First-principles data

When electrons in pre-perovskite PbTiO3 in I4/m is calculated with r2SCAN with spin–orbit coupling, the Seebeck coefficient α for a doping density of 1e+18/cm³ at 600 K is -616 uV/K, the Seebeck coefficient α for a doping density of 1e+19/cm³ at 600 K is -418 uV/K, the Seebeck coefficient α for a doping density of 1e+20/cm³ at 600 K is -226 uV/K and the Seebeck coefficient α for a doping density of 1e+21/cm³ at 600 K is -58 uV/K. When electrons in WO3 in Pnma is calculated with HSE06 with spin–orbit coupling, the Seebeck coefficient α for a doping density of 1e+18/cm³ at 600 K is -617 uV/K, the Seebeck coefficient α for a doping density of 1e+19/cm³ at 600 K is -424 uV/K, the Seebeck coefficient α for a doping density of 1e+20/cm³ at 600 K is -252 uV/K and the Seebeck coefficient α for a doping density of 1e+21/cm³ at 600 K is -87 uV/K. When hole carriers in cinnabar-type mercury selenide is calculated with HSE06 with spin–orbit coupling, the Seebeck coefficient α for a doping density of 1e+18/cm³ at 600 K is 692 uV/K, the Seebeck coefficient α for a doping density of 1e+19/cm³ at 600 K is 494 uV/K, the Seebeck coefficient α for a doping density of 1e+20/cm³ at 600 K is 296 uV/K and the Seebeck coefficient α for a doping density of 1e+21/cm³ at 600 K is 114 uV/K. We ran r2SCAN with spin–orbit coupling on electrons in Tl2AlF5 in Cmcm and found that its Seebeck coefficient α for a doping density of 1e+18/cm³ at 600 K is -586 uV/K, its Seebeck coefficient α for a doping density of 1e+19/cm³ at 600 K is -390 uV/K, its Seebeck coefficient α for a doping density of 1e+20/cm³ at 600 K is -206 uV/K and its Seebeck coefficient α for a doping density of 1e+21/cm³ at 600 K is -68 uV/K. We ran r2SCAN with spin–orbit coupling on holes in RbCu2TaTe4 in Ama2 (remark: The undoped crystal's own electrons and holes change the coefficient by 10 μV/K or more up to 10¹⁸ per cm³ at 900 K, and the second set's often at heavier doping and lower temperature too. Those values hang on the gap, and on giving electrons and holes the same relaxation time. r2SCAN usually makes a gap too narrow. HSE06 gives these bands a gap of 1.70 eV) and found that its Seebeck coefficient α for a doping density of 1e+18/cm³ at 600 K is 632 uV/K, its Seebeck coefficient α for a doping density of 1e+19/cm³ at 600 K is 434 uV/K, its Seebeck coefficient α for a doping density of 1e+20/cm³ at 600 K is 244 uV/K and its Seebeck coefficient α for a doping density of 1e+21/cm³ at 600 K is 88 uV/K. When electrons in Cu2WSe4 in I-42m is calculated with r2SCAN with spin–orbit coupling (remark: The undoped crystal's own electrons and holes change the coefficient by 10 μV/K or more up to 10¹⁸ per cm³ at 900 K, and the second set's often at heavier doping and lower temperature too. Those values hang on the gap, and on giving electrons and holes the same relaxation time. r2SCAN usually makes a gap too narrow. HSE06 gives these bands a gap of 1.89 eV), the Seebeck coefficient α for a doping density of 1e+18/cm³ at 600 K is -773 uV/K, the Seebeck coefficient α for a doping density of 1e+19/cm³ at 600 K is -575 uV/K, the Seebeck coefficient α for a doping density of 1e+20/cm³ at 600 K is -378 uV/K and the Seebeck coefficient α for a doping density of 1e+21/cm³ at 600 K is -194 uV/K. We ran HSE06 with spin–orbit coupling on electron carriers in beta-N₂SZr₂ and found that its Seebeck coefficient α for a doping density of 1e+18/cm³ at 600 K is -537 uV/K, its Seebeck coefficient α for a doping density of 1e+19/cm³ at 600 K is -340 uV/K, its Seebeck coefficient α for a doping density of 1e+20/cm³ at 600 K is -156 uV/K and its Seebeck coefficient α for a doping density of 1e+21/cm³ at 600 K is -47 uV/K. When electron carriers in orthorhombic GST124 (GeSb₂Te₄) in No. 55 is calculated with r2SCAN with spin–orbit coupling (remark: The undoped crystal's own electrons and holes change the coefficient by 10 μV/K or more up to 10¹⁸ per cm³ at 300 K, up to 10¹⁹ at 600 K and up to 10²⁰ at 900 K, and the second set's often at heavier doping and lower temperature too. Those values hang on the gap, and on giving electrons and holes the same relaxation time. r2SCAN usually makes a gap too narrow. HSE06 gives these bands a gap of 0.38 eV), the Seebeck coefficient α for a doping density of 1e+18/cm³ at 600 K is -29 uV/K, the Seebeck coefficient α for a doping density of 1e+19/cm³ at 600 K is -116 uV/K, the Seebeck coefficient α for a doping density of 1e+20/cm³ at 600 K is -167 uV/K and the Seebeck coefficient α for a doping density of 1e+21/cm³ at 600 K is -70 uV/K. When electron carriers in trigonal CaO₃Sr₂ in No. 164 is calculated with HSE06 with spin–orbit coupling, the Seebeck coefficient α for a doping density of 1e+18/cm³ at 600 K is -608 uV/K, the Seebeck coefficient α for a doping density of 1e+19/cm³ at 600 K is -410 uV/K, the Seebeck coefficient α for a doping density of 1e+20/cm³ at 600 K is -218 uV/K and the Seebeck coefficient α for a doping density of 1e+21/cm³ at 600 K is -71 uV/K. We ran HSE06 with spin–orbit coupling on electron carriers in triclinic scandium(III) sulfide (Sc₂S₃) in No. 2 and found that its Seebeck coefficient α for a doping density of 1e+18/cm³ at 600 K is -692 uV/K, its Seebeck coefficient α for a doping density of 1e+19/cm³ at 600 K is -494 uV/K, its Seebeck coefficient α for a doping density of 1e+20/cm³ at 600 K is -295 uV/K and its Seebeck coefficient α for a doping density of 1e+21/cm³ at 600 K is -103 uV/K. When hole carriers in apatite-type Ba₂FLa₃O₁₂Si₃ is calculated with HSE06 with spin–orbit coupling (remark: The holes are so heavy that they may hop rather than move in bands, which the calculation assumes), the Seebeck coefficient α for a doping density of 1e+18/cm³ at 600 K is 762 uV/K, the Seebeck coefficient α for a doping density of 1e+19/cm³ at 600 K is 564 uV/K, the Seebeck coefficient α for a doping density of 1e+20/cm³ at 600 K is 367 uV/K and the Seebeck coefficient α for a doping density of 1e+21/cm³ at 600 K is 181 uV/K. We ran HSE06 with spin–orbit coupling on hole carriers in orthorhombic CH₃CsN₂O in No. 19 (remark: The holes are so heavy that they may hop rather than move in bands, which the calculation assumes) and found that its Seebeck coefficient α for a doping density of 1e+18/cm³ at 600 K is 789 uV/K, its Seebeck coefficient α for a doping density of 1e+19/cm³ at 600 K is 591 uV/K, its Seebeck coefficient α for a doping density of 1e+20/cm³ at 600 K is 393 uV/K and its Seebeck coefficient α for a doping density of 1e+21/cm³ at 600 K is 199 uV/K. We ran HSE06 with spin–orbit coupling on hole carriers in orthorhombic AgBiCl₂S in No. 63 and found that its Seebeck coefficient α for a doping density of 1e+18/cm³ at 600 K is 682 uV/K, its Seebeck coefficient α for a doping density of 1e+19/cm³ at 600 K is 485 uV/K, its Seebeck coefficient α for a doping density of 1e+20/cm³ at 600 K is 296 uV/K and its Seebeck coefficient α for a doping density of 1e+21/cm³ at 600 K is 138 uV/K. We ran r2SCAN with spin–orbit coupling on electron carriers in monoclinic AgInSSe in No. 9 (remark: The undoped crystal's own electrons and holes change the coefficient by 10 μV/K or more up to 10¹⁸ per cm³ at 900 K, and the second set's often at heavier doping and lower temperature too. Those values hang on the gap, and on giving electrons and holes the same relaxation time. r2SCAN usually makes a gap too narrow. HSE06 gives these bands a gap of 1.22 eV) and found that its Seebeck coefficient α for a doping density of 1e+18/cm³ at 600 K is -307 uV/K, its Seebeck coefficient α for a doping density of 1e+19/cm³ at 600 K is -137 uV/K and its Seebeck coefficient α for a doping density of 1e+20/cm³ at 600 K is -47 uV/K. We ran HSE06 with spin–orbit coupling on hole carriers in orthorhombic Al₂GeO₄ in No. 40 and found that its Seebeck coefficient α for a doping density of 1e+18/cm³ at 600 K is 774 uV/K, its Seebeck coefficient α for a doping density of 1e+19/cm³ at 600 K is 576 uV/K, its Seebeck coefficient α for a doping density of 1e+20/cm³ at 600 K is 378 uV/K and its Seebeck coefficient α for a doping density of 1e+21/cm³ at 600 K is 185 uV/K. When electron carriers in tetragonal bismuth oxysulfide (Bi₂O₂S) in No. 139 is calculated with r2SCAN with spin–orbit coupling (remark: The undoped crystal's own electrons and holes change the coefficient by 10 μV/K or more up to 10¹⁸ per cm³ at 900 K, and the second set's often at heavier doping and lower temperature too. Those values hang on the gap, and on giving electrons and holes the same relaxation time. r2SCAN usually makes a gap too narrow. HSE06 gives these bands a gap of 1.27 eV), the Seebeck coefficient α for a doping density of 1e+18/cm³ at 600 K is -405 uV/K, the Seebeck coefficient α for a doping density of 1e+19/cm³ at 600 K is -217 uV/K and the Seebeck coefficient α for a doping density of 1e+20/cm³ at 600 K is -90 uV/K.